[r2SCAN with hybrid band edges] Si with an a-Sc0.9Sr0.1O1.45 overlayer (remark: a learned potential made the glass; this method failed its lab check): conduction band offset of Sc0.9Sr0.1O1.45 with respect to Si = 1.682 eV, valence band offset of Si with respect to Sc0.9Sr0.1O1.45 = 3.112 eV
[r2SCAN+rVV10] Pnma MoGe2(100) on P63/mmc InGaO3(0001) (remark: this method failed a lab check: work of separation): ideal work of separation = 1.66 J/m^2
[r2SCAN+rVV10] Mo(110) on a diamond-type C(111) substrate (remark: this method failed its lab check): ideal work of separation = 2.88 J/m^2, work of adhesion W_ad (at most 2γ_metal) = 2.88 J/m^2, wetting angle = 98 °
[DFT-r2SCAN] crystalline Ru3W on an a-HfO2 substrate (remark: a learned potential made the glass; this method failed its lab check): effective work function = 4.216 eV
[r2SCAN+rVV10] InP(110)/TeO3(11-20) interface: ideal work of separation = 2.82 J/m^2, shortest interatomic distance across the interface = 1.56 Å, potential step due to the interface dipole = -1.98 eV
[r2SCAN+rVV10 with HSE06 band edges] F-43m AlSb(100) on F-43m InAs(100), fit 3: valence band offset of AlSb with respect to InAs = 0.16 eV [expt.: the interface of InAs with AlSb: valence band offset = 0.11 eV (AlSb's edge is the higher, 300 K)]
[r2SCAN+rVV10] MgGeAs2(110)/ZnGeAs2(110) interface: work of separation W_sep = 1.62 J/m^2, shortest interatomic distance across the interface = 2.42 Å, interface dipole barrier = -0.27 eV
[r2SCAN+rVV10] R-3m PdCoO2(01-12) on Pbcn Mo2C(101): ideal work of separation = 2.92 J/m^2, shortest interatomic distance across the interface = 1.94 Å, contact potential difference = 0.66 eV